According to rev-vdW-DF2, the band of the O-H stretch of weakly hydrogen-bonded OH bonded to Si (2 modes per cell) at the reacting site after the step O-SiMe3* + HfCl4 → O-HfCl3* + SiMe3Cl (earlier: SiMe3(NMe2) binds at O-H and loses NMe2 as HNMe2) on (101)-oriented alpha-cristobalite SiO2 with 4.9 Q3 Si-OH surface sites per nm² (1.6 nm² cell) (remark: not checked against measurements; the product may have lower forms) has an IR band intensity per simulation cell (electric field along the surface normal) of 77 km/mol.
According to rev-vdW-DF2, the band of the antisymmetric Sn-Cl stretch of Cl bonded to Sn (2 modes per cell) at the reacting site after the step SnCl4(g) → SnCl3* + Cl* (at two bonded surface atoms (bare Si and bare Si)) on otherwise H-covered Si(110) (1.3 nm² cell) (remark: not checked against measurements; the product may have lower forms) has an IR band intensity per simulation cell (electric field along the surface normal) of 4.8 km/mol.
At the DFT-PBEsol level, the band of the Al-O stretch of OH bonded to Al and Zn (mixed with the Al-O stretch of OH bonded to Al and In; one mode per cell) at the reacting site after the step O-AlCl2* + H2O → O-AlCl(OH)* + HCl (earlier: AlCl3 monomer binds at O-H and loses Cl as HCl) on OH-terminated amorphous InGaZnO4 (6.9 OH nm⁻²) (1.2 nm² cell) (remark: not checked against measurements; one small patch, and a learned potential made the glass; the product may have lower forms) shows an IR band intensity per simulation cell (electric field along the surface normal) of 19 km/mol.
At the rev-vdW-DF2 level, the band of the Ir-C stretch of CH2 bonded to C and Ir (one mode per cell) at the reacting site before the step Et* + H* → C2H6 (earlier: C2H6 dissociates at a bond to H) on clean (111) surface of iridium (1.0 nm² cell) (remark: not checked against measurements) shows an IR band intensity per simulation cell (electric field along the surface normal) of 0.5 km/mol.
According to DFT-PBEsol, the band of the bend of OH bonded to Hf and Zr (mixed with the bend of OH bonded to Zr; the 3rd highest in wavenumber of 3 such; one mode per cell) at the reacting site after the step O-HfCl3* + H2O → O-HfCl2(OH)* + HCl (earlier: HfCl4 binds at O-H and loses Cl as HCl) on hydroxylated (-111)-oriented monoclinic ZrO2 surface with 4.5 × 10¹⁴ bridging OH/cm² (1.3 nm² cell) (remark: not checked against measurements; the product may have lower forms) has an IR band intensity per simulation cell (electric field along the surface normal) of 0.1 km/mol.
According to rev-vdW-DF2, the band of the Si-C stretch of CH3 bonded to Si (mixed with the wag of SiH2 bonded to C and Ge; one mode per cell) at the reacting site after the step SiH3CH3(g) → SiH2CH3* + H* (at the two atoms of one dimer (bare Ge and bare Ge)) on clean Ge(001)-2×1 (2.6 nm² cell) (remark: not checked against measurements; the product may have lower forms) has an IR band intensity per simulation cell (electric field along the surface normal) of 13 km/mol.
At the r2SCAN+rVV10 level, the band of the antisymmetric N-H stretch of hydrogen-bonded NH2 bonded to Si (one mode per cell) at the reacting site before the step N-H* + HfCl4 → N-HfCl3* + HCl on amorphous Si3N4 with 4.3 NH2 and 4.3 NH per nm² (1.2 nm² cell) (remark: not checked against measurements; one small patch, and a learned potential made the glass) shows an IR band intensity per simulation cell (electric field along the surface normal) of 1.1 km/mol.
According to r2SCAN+rVV10, the band of the skeletal bend at C bonded to As and three C (mixed with the C-As stretch of AsH bonded to Al and C; bend of AsH bonded to Al and C; the higher in wavenumber of 2 such; one mode per cell) at the reacting site after the step AsH2C(CH3)3(g) → AsHC(CH3)3* + H* (at two bonded surface atoms (bare Al and bare As)) on clean AlAs (110) (1.4 nm² cell) (remark: not checked against measurements; the product may have lower forms) has an IR band intensity per simulation cell (electric field along the surface normal) of 0.1 km/mol.